DFT results

- Ba2TiNbO6 [P4/mmm], +1% uniaxial strain along [100]: SevenNet-0 (machine-learned potential) E(ε) − E(0) 0.895 meV/atom, uniaxial stress (tension positive) 2.047 GPa
- 2H-carborundum, +1.5% biaxial strain in the (0001) plane, other dimensions held: non-SCC DFTB (tight binding) E(ε) − E(0) 7.339 meV/atom, mean in-plane stress (negative in compression) 6.919 GPa